Q: What does TM give for VFePdNi in P2/m?
A: The density of states within about 0.2 eV of the Fermi energy is 0.795 states/eV per atom, the mean Fermi speed is 3.064 10⁵ m/s, the spin polarisation of the electronic states near the Fermi level is 0.96 % and the largest local magnetic moment (spin contribution) is 2.597 μB.

Q: What does PBEsol give for Pt2RhAl3 in P4/mmm?
A: The density of states within about 0.2 eV of the Fermi energy is 0.384 states/eV per atom, the Voigt–Reuss–Hill shear modulus is 45.81 GPa, the aggregate Young's modulus Y (VRH) is 128.0 GPa, the single-crystal elastic constant C11 is 239.6 GPa, the single-crystal elastic constant C12 is 178.8 GPa and the single-crystal elastic constant C13 is 199.5 GPa.

Task: estimate the PBEsol+D3(BJ) result for Cu4AgAl in C2/m.
Answer: density of states within about 0.2 eV of the Fermi energy 0.297 states/eV per atom

Task: estimate the LDA result for Sn3S4Te2 in P3m1.
Answer: density of states within about 0.2 eV of the Fermi energy 0.263 states/eV per atom

Q: What does PBEsol give for Ti3Ni2Zn in P4/mmm (sheared by +1.5% between the [001] and [110] axes)?
A: The density of states within about 0.2 eV of the Fermi energy is 1.305 states/eV per atom, the energy relative to the unstrained structure is 0.534 meV per atom and the shear stress σs is 0.900 GPa.

Q: What does PBEsol give for Hf3AlAs in Cmcm?
A: The density of states within about 0.2 eV of the Fermi energy is 0.632 states/eV per atom, the Voigt–Reuss–Hill shear modulus is 45.37 GPa, the aggregate Young's modulus Y (VRH) is 120.6 GPa, the νH is 0.329, the polycrystalline longitudinal elastic wave velocity vl is 4.143 km s⁻¹ and the vt (polycrystal) is 2.092 km s⁻¹.

Q: What does HSE06 give for ordered Mo3Sn0.5Ge0.5 in P4/mmm?
A: The density of states within about 0.2 eV of the Fermi energy is 0.674 states/eV per atom.

Q: What does SG4 give for Mg2TiPb in P4/mmm (on the lattice of Mg2TiHg)?
A: The density of states within about 0.2 eV of the Fermi energy is 0.607 states/eV per atom, the mean Fermi speed is 3.849 10⁵ m/s, the Voigt–Reuss–Hill shear modulus is 54.44 GPa, the aggregate Young's modulus Y (VRH) is 135.6 GPa, the single-crystal elastic constant C11 is 147.3 GPa and the single-crystal elastic constant C12 is 77.69 GPa.

Task: estimate the r2SCAN result for BaPbBi2 in Cmcm.
Answer: density of states within about 0.2 eV of the Fermi energy 0.389 states/eV per atom

Task: estimate the HSE06 result for Ni5Cu in P-6m2 ((0001)-plane biaxial strain: -0.75%).
Answer: density of states within about 0.2 eV of the Fermi energy 0.300 states/eV per atom, spin polarisation of the electronic states near the Fermi level -27.38 % and largest local magnetic moment (spin contribution) 1.064 μB

Task: estimate the PBEsol result for In3SnBi in P2_1/m (remark: doubtful).
Answer: density of states within about 0.2 eV of the Fermi energy 0.394 states/eV per atom

Task: estimate the r2SCAN result for Pd5Ag2As in I4/mmm.
Answer: density of states within about 0.2 eV of the Fermi energy 0.480 states/eV per atom